Calculated properties

(110) LaScAl₂ surface (P4/mmm), thickness t = 5.0 Å
functional: MGGAC
electron work function: 2.90 eV

ordered Ga₀.₈Al₀.₂Sb (I4̄)
functional: PET-OMAD-S (machine-learned potential)
volume: 28.6 Å³ per atom

UFe₄Sn₂ (P4₂/mnm)
functional: DFT (PBEsol)
remark: doubtful
net magnetization: 0.82 μB/atom

(100) Au₂Cu₂Sn surface (P4/mbm), thickness t = 13.8 Å
functional: SG4
calculated bandgap energy: 0.00 eV

Zr2TiAl (Fm-3m)
functional: r2SCAN+D3(BJ)-ATM
volume: 19.9 Å³ per atom

(100) BaCdBiF surface (P4/nmm), thickness t = 4.6 Å
functional: DFT (PBEsol)
E_vac − E_VBM: 3.34 eV

(001) Ti₅O₂ surface (C2/c), thickness t = 8.0 Å
functional: MACE-MPA-0 (machine-learned potential)
γ_surf: 1.88 J m⁻²

L12 TiCo₃ (Pm3̄m), Sb(Co), 1 in every 24 substituted
functional: SOGGA11
remark: doubtful: it includes the strain energy of another functional's geometry
energy of substitution: 0.05 eV